An In atom (bonded to 6 O; 3.95 Å from the defect) at interstitial H (charge -1; as a hydroxyl; nearest metals In at 2.6 Å, In at 2.7 Å, In at 2.7 Å, In at 2.8 Å and In at 2.9 Å) in In2O3 (amorphous) was studied in HSE06 on r2SCAN geometries (remark: such values missed their lab check, which had only other elements; a learned potential made the glass; it may ionize in a larger cell; metals trap two of the electrons, and in HSE06 such forms are almost never as stable as charge +1; includes a lasting rearrangement of the glass), where its ¹¹⁵In quadrupolar coupling constant C_Q equals -134 MHz.
An In atom (bonded to 5 O; 2.80 Å from the defect) at interstitial H (charge -1; as a hydroxyl; nearest metals In at 2.6 Å, Ga at 2.7 Å, In at 2.8 Å, Ga at 2.8 Å and In at 2.8 Å) in amorphous In-Ga-Zn oxide (In:Ga:Zn = 2:2:1) was studied in HSE06 on r2SCAN geometries (remark: such values missed their lab check, which had only other elements; a learned potential made the glass; metals trap two of the electrons, and in HSE06 such forms are almost never as stable as charge +1; includes a lasting rearrangement of the glass), where its ¹¹⁵In quadrupolar coupling constant C_Q equals 185 MHz.
Within HSE06 on r2SCAN geometries, an In atom (bonded to 4 O; to 5 O without the defect; 3.68 Å from the defect) at an O vacancy (charge +2; the missing O was bonded to 1 In and 2 Ga; nearest metals In at 2.4 Å, Ga at 2.9 Å, In at 3.3 Å, Ga at 3.4 Å and Ga at 3.5 Å) in amorphous In-Ga-O with In:Ga = 1:1 (remark: such values missed their lab check, which had only other elements; a learned potential made the glass; includes a lasting rearrangement of the glass; the sign means little, as η is near 1) is found to have a ¹¹⁵In quadrupolar coupling constant C_Q of 275 MHz.
Within r2SCAN meta-GGA, an In atom (neighbours O at 2.05, 2.05, 2.06 and 2.18 Å; nearest metal In at 3.16 Å; 2.43 Å from the defect) at an O vacancy (charge +2; the missing O was bonded to 4 In; nearest metals In at 2.4 Å, In at 2.4 Å, In at 2.5 Å, In at 2.6 Å and Zn at 3.7 Å) in amorphous In-Zn oxide (In:Zn = 5:1) (remark: such values missed their lab check, which had only other elements; a learned potential made the glass) is found to have a ¹¹⁵In quadrupolar coupling constant C_Q of 303 MHz and an electric-field-gradient (EFG) asymmetry η of 0.15.
An In atom (bonded to 7 O at 2.06 to 2.55 Å) in amorphous In-Ga-O with In:Ga = 2:1 (defect-free, melt-quenched sample 8) was studied in LAK on r2SCAN geometries (remark: such values missed their lab check, which had only other elements; a learned potential made the glass; the sign means little, as η is near 1), where its ¹¹⁵In quadrupolar coupling constant C_Q equals 176 MHz.
Within LAK on r2SCAN geometries, an In atom (bonded to 5 O at 2.06 to 2.23 Å) in amorphous In-Zn-O with In:Zn = 2:1 (defect-free, melt-quenched sample 7) (remark: such values missed their lab check, which had only other elements; a learned potential made the glass) is found to have a ¹¹⁵In quadrupolar coupling constant C_Q of -249 MHz.
Within HSE06 on r2SCAN geometries, an In atom (bonded to 6 O; 3.18 Å from the defect) at an O vacancy with one H 3.9 Å away (charge -1; as H on metal; the missing O was bonded to 1 In, 2 Ga and 1 Zn; the metals nearest to the vacant site are Ga at 1.8 Å, In at 2.0 Å, In at 2.2 Å, Zn at 2.5 Å and In at 3.2 Å) in amorphous InGaZnO_x (In/Ga/Zn molar ratio 1/2/1) (remark: such values missed their lab check, which had only other elements; a learned potential made the glass; the structure isn't a minimum in HSE06; metals trap two of the electrons, and in HSE06 such forms are almost never as stable as charge +1) is found to have a ¹¹⁵In quadrupolar coupling constant C_Q of -277 MHz.
Within HSE06 on r2SCAN geometries, an In atom (bonded to 6 O; to 5 O without the defect; 3.18 Å from the defect) at interstitial H (charge -1; as a hydroxyl; nearest metals In at 2.6 Å, In at 2.7 Å, In at 3.2 Å, In at 3.2 Å and In at 3.4 Å) in amorphous In-Zn oxide (In:Zn = 1:1) (remark: such values missed their lab check, which had only other elements; a learned potential made the glass; it may ionize in a larger cell; metals trap two of the electrons, and in HSE06 such forms are almost never as stable as charge +1; the sign means little, as η is near 1) is found to have a ¹¹⁵In quadrupolar coupling constant C_Q of -315 MHz.
An In atom (bonded to 5 O; to 6 O without the defect; 2.56 Å from the defect) at an O vacancy (charge +2; the missing O was bonded to 1 In, 1 Ga and 2 Zn; nearest metals Zn at 1.9 Å, Zn at 2.2 Å, Ga at 2.4 Å, In at 2.6 Å and Zn at 3.1 Å) in amorphous InGaZnO_x (In/Ga/Zn molar ratio 5/1/6) was studied in HSE06 on r2SCAN geometries (remark: such values missed their lab check, which had only other elements; a learned potential made the glass; the sign means little, as η is near 1), where its ¹¹⁵In quadrupolar coupling constant C_Q equals 221 MHz.
An In atom (bonded to 6 O at 2.08 to 2.31 Å) in amorphous In-Ga-Zn oxide (In:Ga:Zn = 3:2:1) (defect-free, quenched sample 5) was studied in r2SCAN with semicore states (remark: such values missed their lab check, which had only other elements; a learned potential made the glass), where its ¹¹⁵In quadrupolar coupling constant C_Q equals 249 MHz.
Within LAK on r2SCAN geometries, an In atom (bonded to 5 O at 2.04 to 2.36 Å) in amorphous In-Ga-Zn oxide (In:Ga:Zn = 5:1:3) (defect-free, quenched sample 6) (remark: such values missed their lab check, which had only other elements; a learned potential made the glass) is found to have a ¹¹⁵In quadrupolar coupling constant C_Q of -171 MHz.
An In atom (with a share of the trapped electrons; neighbours O at 2.12, 2.19, 2.21 and 2.49 Å; nearest metal In at 2.70 Å; 3.76 Å from the defect) at interstitial H (charge -1; as a hydroxyl; nearest metals Ga at 2.4 Å, Ga at 2.5 Å, In at 2.6 Å, Ga at 2.8 Å and In at 3.2 Å) in amorphous In-Ga-Zn oxide (In:Ga:Zn = 2:3:1) was studied in r2SCAN meta-GGA (remark: such values missed their lab check, which had only other elements; a learned potential made the glass; the structure isn't a minimum in HSE06; metals trap two of the electrons, and in HSE06 such forms are almost never as stable as charge +1), where its ¹¹⁵In quadrupolar coupling constant C_Q equals -302 MHz and its electric-field-gradient (EFG) asymmetry η equals 0.25.
An In atom (bonded to 4 O; 3.63 Å from the defect) at an O vacancy (charge +2; the missing O was bonded to 1 In, 1 Ga and 2 Zn; nearest metals Zn at 2.6 Å, In at 2.6 Å, Ga at 2.7 Å, Zn at 2.8 Å and Ga at 3.2 Å) in amorphous InGaZnO_x (In/Ga/Zn molar ratio 1/1/4) was studied in r2SCAN meta-GGA (remark: such values missed their lab check, which had only other elements; a learned potential made the glass), where its ¹¹⁵In quadrupolar coupling constant C_Q equals 234 MHz and its electric-field-gradient (EFG) asymmetry η equals 0.37.
Within LAK on r2SCAN geometries, an In atom (bonded to 6 O; 3.65 Å from the defect) at interstitial H (charge -1; as a hydroxyl; nearest metals Zn at 2.3 Å, Zn at 2.5 Å, In at 2.6 Å, In at 2.6 Å and In at 2.8 Å) in amorphous In-Zn-O with In:Zn = 1:2 (remark: such values missed their lab check, which had only other elements; a learned potential made the glass; it may ionize in a larger cell; metals trap two of the electrons, and in HSE06 such forms are almost never as stable as charge +1; includes a lasting rearrangement of the glass) is found to have a ¹¹⁵In quadrupolar coupling constant C_Q of 100 MHz.
An In atom (neighbours O at 2.06, 2.11, 2.17 and 2.19 Å; H at 1.81 Å; nearest metal Zn at 3.01 Å; 1.81 Å from the defect) at an O vacancy holding one H (charge -1; as H on metal; the missing O was bonded to 3 In; nearest metals In at 1.9 Å, In at 2.2 Å, In at 2.2 Å, Zn at 3.5 Å and Zn at 3.5 Å) in amorphous InGaZnO_x (In/Ga/Zn molar ratio 3/1/2) was studied in LAK on r2SCAN geometries (remark: such values missed their lab check, which had only other elements; a learned potential made the glass; it may ionize in a larger cell; metals trap two of the electrons, and in HSE06 such forms are almost never as stable as charge +1; includes a lasting rearrangement of the glass), where its ¹¹⁵In quadrupolar coupling constant C_Q equals 223 MHz and its electric-field-gradient (EFG) asymmetry η equals 0.75.
An In atom (bonded to 6 O and 1 H; to 6 O without the defect; 2.32 Å from the defect) at interstitial H (charge -1; as H on metal; nearest metals In at 1.8 Å, In at 2.3 Å, Ga at 2.4 Å, Ga at 2.6 Å and Ga at 2.9 Å) in amorphous In-Ga oxide (In:Ga = 3:1) was studied in r2SCAN meta-GGA (remark: such values missed their lab check, which had only other elements; a learned potential made the glass; it may ionize in a larger cell; usually not the lowest form at this charge), where its ¹¹⁵In quadrupolar coupling constant C_Q equals 248 MHz and its electric-field-gradient (EFG) asymmetry η equals 0.36.
An In atom (bonded to 5 O; 2.85 Å from the defect) at interstitial H (charge -1; as H on metal; nearest metals Zn at 1.8 Å, In at 1.9 Å, In at 2.9 Å, In at 3.3 Å and In at 3.4 Å) in amorphous InGaZnO_x (In/Ga/Zn molar ratio 10/1/1) was studied in r2SCAN meta-GGA (remark: such values missed their lab check, which had only other elements; a learned potential made the glass; the structure isn't a minimum in HSE06; usually not the lowest form at this charge), where its ¹¹⁵In quadrupolar coupling constant C_Q equals -171 MHz and its electric-field-gradient (EFG) asymmetry η equals 0.11.
An In atom (bonded to 6 O; 3.99 Å from the defect) at interstitial H (charge -1; as a hydroxyl; nearest metals Ga at 2.4 Å, Ga at 2.5 Å, In at 2.5 Å, Ga at 3.3 Å and Ga at 3.5 Å) in amorphous InGaZnO_x (In/Ga/Zn molar ratio 1/4/1) was studied in LAK on r2SCAN geometries (remark: such values missed their lab check, which had only other elements; a learned potential made the glass; the structure isn't a minimum in HSE06; metals trap two of the electrons, and in HSE06 such forms are almost never as stable as charge +1; includes a lasting rearrangement of the glass; the sign means little, as η is near 1), where its ¹¹⁵In quadrupolar coupling constant C_Q equals 106 MHz.
An In atom (bonded to 5 O at 2.06 to 2.28 Å) in amorphous InGaZnO_x (In/Ga/Zn molar ratio 2/1/3) (defect-free, melt-quenched sample 5) was studied in r2SCAN with semicore states (remark: such values missed their lab check, which had only other elements; a learned potential made the glass), where its ¹¹⁵In quadrupolar coupling constant C_Q equals -202 MHz.
An In atom (bonded to 6 O at 2.10 to 2.24 Å) in amorphous InGaZnO_x (In/Ga/Zn molar ratio 2/1/2) (defect-free, melt-quenched sample 5) was studied in r2SCAN with semicore states (remark: such values missed their lab check, which had only other elements; a learned potential made the glass), where its ¹¹⁵In quadrupolar coupling constant C_Q equals 149 MHz.
An In atom (bonded to 6 O; 3.88 Å from the defect) at an O vacancy with one H 3.9 Å away (charge +1; as H on metal; the missing O was bonded to 1 In and 3 Zn; the metals nearest to the vacant site are Zn at 2.0 Å, Zn at 2.1 Å, Zn at 2.4 Å, In at 2.5 Å and In at 3.0 Å) in amorphous InGaZnO_x (In/Ga/Zn molar ratio 3/1/1) was studied in r2SCAN meta-GGA (remark: such values missed their lab check, which had only other elements; a learned potential made the glass; the sign means little, as η is near 1), where its ¹¹⁵In quadrupolar coupling constant C_Q equals -180 MHz and its electric-field-gradient (EFG) asymmetry η equals 0.94.
Within r2SCAN meta-GGA, an In atom (bonded to 6 O; 3.42 Å from the defect) at an O vacancy with one H 2.2 Å away (charge -1; as H on metal; the missing O was bonded to 2 Ga and 1 Zn; the metals nearest to the vacant site are Ga at 1.6 Å, Ga at 1.6 Å, Zn at 2.1 Å, Ga at 3.2 Å and Zn at 3.4 Å) in InGaZnO4 quenched into the amorphous state at 3 K ps⁻¹ (remark: such values missed their lab check, which had only other elements; a learned potential made the glass; metals trap two of the electrons, and in HSE06 such forms are almost never as stable as charge +1) is found to have a ¹¹⁵In quadrupolar coupling constant C_Q of -107 MHz and an electric-field-gradient (EFG) asymmetry η of 0.72.
Within HSE06 on r2SCAN geometries, an In atom (bonded to 5 O and 1 H; to 5 O without the defect; 2.19 Å from the defect) at interstitial H (charge -1; as H on metal; nearest metals Ga at 1.5 Å, In at 2.2 Å, Ga at 2.7 Å, Ga at 3.1 Å and Ga at 3.2 Å) in amorphous In-Ga-O with In:Ga = 1:5 (remark: such values missed their lab check, which had only other elements; a learned potential made the glass; usually not the lowest form at this charge) is found to have a ¹¹⁵In quadrupolar coupling constant C_Q of -235 MHz.
Within LAK on r2SCAN geometries, an In atom (bonded to 5 O; 3.01 Å from the defect) at an O vacancy holding one H (charge +1; as H on metal; the missing O was bonded to 3 In and 1 Zn; nearest metals In at 2.2 Å, In at 2.5 Å, Zn at 2.5 Å, In at 2.5 Å and In at 3.0 Å) in amorphous InGaZnO_x (In/Ga/Zn molar ratio 1/3/6) (remark: such values missed their lab check, which had only other elements; a learned potential made the glass) is found to have a ¹¹⁵In quadrupolar coupling constant C_Q of -182 MHz.